Compound	Space group	Functional	Volume per atom [Å3/atom]
Rh₂ScSi	I4/mmm	DFT (r2SCAN)	14.3